First-principles data

Formula	Space group	Case	Method	Remark	Result	experiment
stannite-type copper cadmium tin selenide	-	neutral vacancy on the Cu sublattice (V_Cu), Cu-rich conditions	DFT-r2SCAN	-	formation energy 0.47 eV	-
Pt2Se3	R-3m, No. 166	-	vdW-DF-cx	-	E_form -0.35 eV per atom	-
NaAu4Ga2	P2_1/c, No. 14	-	DFT-r2SCAN	-	calculated band gap 0.00 eV	-
neodymium gallate (NdGaO3)	Pnma, No. 62	(100)-oriented surface	DFT-r2SCAN	-	E_surf 1.40 J m-2	-
Ba6Mo3TeO18	R3, No. 146	-	DFT-HSE06	-	E_form -2.43 eV per atom	-
Al2CS	I-42d, No. 122	-	r2SCAN+rVV10	-	E_form -0.73 eV per atom	-
YTa3N6	P2_1/m, No. 11	H interstitial (H_i)	DFT-r2SCAN	in a cell of 40 atoms, may include the filling of a band	H binding energy (one added atom) -0.01 eV	-
YIn31Te32S16	Cm, No. 8	-	HSEsol	-	magnetization M 0.00 μB per atom	-
CaNi2Al	Pmma, No. 51	-	DFT-r2SCAN	-	E_form -0.29 eV per atom	-
CoIn2(111)	Fddd, No. 70	-	r2SCAN+rVV10	-	E_surf 0.96 J m-2	-
ScAlN2	Pmc21	-	DFT-r2SCAN	-	magnetization M 0.00 μB per atom	-
Cu2HgSnSe2S2	C2	compare: mixture	DFT (LDA)	-	LDA equilibrium volume 21.71 A^3/atom; LDA-calculated formation enthalpy ΔHf at 0 K -0.294 eV per atom	-
Sc2Ni2In	P4/mbm, No. 127	-	DFT-r2SCAN	-	average energy of a set of vacancies 1.22 eV	-
Mn4Co3	R-3, No. 148	-	DFT-r2SCAN	-	mass density 7.91 g/cc; energy above the convex hull of competing phases 49 meV/atom; cohesive energy per atom 4.03 eV per atom; density of states at the Fermi level 0.56 per eV per atom	-
Sm16IrZn7Sb32	I-42m, No. 121	-	r2SCAN+rVV10	-	mass density 7.77 g/cc; energy above the convex hull of competing phases 28 meV/atom; density of states at the Fermi level 0.32 per eV per atom	-
Gd4C2I5	Immm, No. 71	-	DFT-r2SCAN	-	mass density 6.21 g/cc; energy above the convex hull of competing phases 32 meV/atom; cohesive energy per atom 4.64 eV per atom; density of states at the Fermi level 0.12 per eV per atom	-
Fe5Ge	C2/m, No. 12	-	DFT-r2SCAN	-	calculated band gap 0.00 eV	-
Li2Nb4O11	C2/c	-	DD-r2SCANH with spin-orbit coupling	-	calculated band gap 4.61 eV	-
Ga3W(NO2)4(NO3)16	P1, No. 1	-	r2SCAN+rVV10	-	volume 12.2 A^3/atom	-
Cu3AsSeS3	Cm, No. 8	-	DFT-r2SCAN	-	mass density 4.84 g/cc; energy above the convex hull of competing phases 33 meV/atom; cohesive energy per atom 3.50 eV per atom	-
Y5Te4Se	I4/m	-	r2SCAN+rVV10	-	compression modulus 68 GPa	-
beta-ditantalum nitride(11-22)	-	-	r2SCAN+rVV10	-	E_surf 3.35 J m-2	-
Cr5B3	I4/mcm, No. 140	-	DFT-r2SCAN	-	calculated band gap 0.00 eV	band gap 0 eV (metallic, no gap)
TiCu3Zn	Cmcm	(001) surface	DFT-r2SCAN	on (001), next to Ti	r2SCAN E_act for H2_ads dissociation 0.13 eV; r2SCAN transition-state energy for H2 dissociation -0.28 eV	-
V5GaC2	Immm, No. 71	-	DFT-r2SCAN	-	volume 11.3 A^3/atom	-
IrTaO4	Cmmm, No. 65	neutral vacancy on the O sublattice (V_O), O-rich conditions	DFT-r2SCAN	-	formation energy 4.13 eV	-
Cd8Zn3RuTe12	P1, No. 1	-	DFT-r2SCAN	-	highest magnetic moment on any atom 1.30 μ_B; spontaneous magnetization 0.00 T; E(lowest non-FM order) − E(FM) -1 meV per magnetic atom	-
Hf27Zr26MoN54	P-1, No. 2	-	DFT-r2SCAN	-	calculated band gap 0.00 eV	-
Rb2NaSmF6	Fm-3m	-	G0W0@r2SCAN	4f levels left out	G0W0-corrected r2SCAN minimum direct band gap 10.88 eV; lowest direct bandgap relative to the fundamental bandgap (one-shot GW from r2SCAN) 0.00 eV	-
RbNdTe4	P4/nbm	-	r2SCAN+rVV10	-	mass density 5.65 g/cc; energy above the convex hull of competing phases -1 meV/atom	-
Ag2HgSiTe3Se	P1, No. 1	-	r2SCAN+rVV10	-	magnetization M 0.00 μB per atom	-
Pb2SiSe4	P21/c	-	DFT-HSE06	-	calculated direct band gap 2.44 eV; calculated band gap in the presence of spin-orbit coupling 2.14 eV	-